Simulation summary

formula & symmetry & system & theory & remark & result \\
\hline
tetragonal La2RuAgC & P4/mmm & neutral La_Ru, 30-atom cell & r2SCAN+SOC & - & D(E) averaged from about 0.4 eV below to about 0.4 eV above EF 0.605 states/eV per atom \\
orthorhombic Sr2Au5Al5 & Pmmm & Ag_Au (next to 6 Al), 1 in 10 & WC & - & D(E) averaged from about 0.4 eV below to about 0.4 eV above EF 0.372 states/eV per atom \\
Bi2AsS2 & C2/m & - & DFT-r2SCAN & - & atomic volume 26.6 Å^3/atom \\
trigonal LaAu2ZnAl2 & P-3m1 & (11-20) facet, 8.8 Å film & v2-sregTM & doubtful & D(E) averaged from about 0.2 eV below to about 0.2 eV above EF 0.590 states/eV per atom \\